Calculated properties

rhombohedral WSi4C5 (space group R3m) was studied in r2SCAN+rVV10 (remark: doubtful: it includes the strain energy of another functional's geometry), where its formation energy per atom equals -0.1 eV per atom. Within DFT-LDA, an Al dopant on a Sn site in hexagonal Zr5Pb3Sn (space group P63/mcm) (1 in 4) is found to have a D(E) averaged from about 0.4 eV below to about 0.4 eV above EF of 0.648 states/eV per atom.